Computed values

| crystal | symmetry | case | method | magnetization M [μB/atom] |
|---|---|---|---|---|
| BrINi | R3m, rhombohedral | -2% (0001) biaxial strain | DFT-LDA | 0.00 |